First-principles data

Within r²SCAN shifted to the HSE06 gap, orthorhombic CuSnAsS₄ (Imma, orthorhombic) is found to have a theoretical optical absorption onset relative to Eg of 0.85 eV, a threshold energy for direct absorption of 10 per micrometer of 2.14 eV, a 589 nm absorption coefficient due to k-conserving transitions of 9.5 per μm and an ideal solar cell efficiency for a 0.5 μm thick absorber with direct absorption only of 9.8 %. monoclinic Na₃Ca₂TcO₆ (C2/m, monoclinic) was studied in r²SCAN shifted to the HSE06 gap, where its theoretical optical absorption onset relative to Eg equals 0.01 eV, its threshold energy for direct absorption of 10 per micrometer equals 1.82 eV, its 589 nm absorption coefficient due to k-conserving transitions equals 13 per μm and its ideal solar cell efficiency for a 0.5 μm thick absorber with direct absorption only equals 14.0 %. BaHfSe2S (P4/mmm) was studied in r²SCAN+rVV10 shifted to the HSE06 gap, where its theoretical optical absorption onset relative to Eg equals 0.49 eV, its threshold energy for direct absorption of 10 per micrometer equals 2.02 eV, its 589 nm absorption coefficient due to k-conserving transitions equals 13 per μm and its ideal solar cell efficiency for a 0.5 μm thick absorber with direct absorption only equals 19.2 %. hexagonal Ba₂CuZn₂P₃ (P6₃/mmc, hexagonal) was studied in r²SCAN shifted to the HSE06 gap, where its theoretical optical absorption onset relative to Eg equals 1.31 eV, its threshold energy for direct absorption of 10 per micrometer equals 2.19 eV, its 589 nm absorption coefficient due to k-conserving transitions equals 7.8 per μm and its ideal solar cell efficiency for a 0.5 μm thick absorber with direct absorption only equals 6.0 %. Ba2UOsO8 (P-1) was studied in r²SCAN shifted to the HSE06 gap, where its theoretical optical absorption onset relative to Eg equals 0.20 eV, its threshold energy for direct absorption of 10 per micrometer equals 3.29 eV, its 589 nm absorption coefficient due to k-conserving transitions equals 1.6 per μm and its ideal solar cell efficiency for a 0.5 μm thick absorber with direct absorption only equals 9.3 %. Within r²SCAN+rVV10 shifted to the HSE06 gap, rhombohedral BaCaSbI (R3̄m, rhombohedral) is found to have a theoretical optical absorption onset relative to Eg of 0.13 eV, a threshold energy for direct absorption of 10 per micrometer of 2.76 eV, a 589 nm absorption coefficient due to k-conserving transitions of 0.00 per μm and an ideal solar cell efficiency for a 0.5 μm thick absorber with direct absorption only of 10.6 %. Within r²SCAN shifted to the HSE06 gap + SOC, tetragonal Fr₄PoSe (P4/mmm, tetragonal) is found to have a theoretical optical absorption onset relative to Eg of 0.33 eV, a threshold energy for direct absorption of 10 per micrometer of 2.73 eV, a 589 nm absorption coefficient due to k-conserving transitions of 2.2 per μm and an ideal solar cell efficiency for a 0.5 μm thick absorber with direct absorption only of 23.2 %. Within r²SCAN+rVV10 shifted to the HSE06 gap, monoclinic Rb₂Ag₂ThSe₄ (C2/m, monoclinic) is found to have a theoretical optical absorption onset relative to Eg of 0.51 eV, a threshold energy for direct absorption of 10 per micrometer of 3.29 eV, a 589 nm absorption coefficient due to k-conserving transitions of 0.059 per μm and an ideal solar cell efficiency for a 0.5 μm thick absorber with direct absorption only of 11.9 %.